r2SCAN+rVV10 gives monoclinic Cl2HfO (P2_1/m) a magnetic moment of 0.0 Bohr magnetons per atom.
r²SCAN predicts that orthorhombic CoF7Zr (Cmcm) has a magnetic moment of 0.0 Bohr magnetons per atom.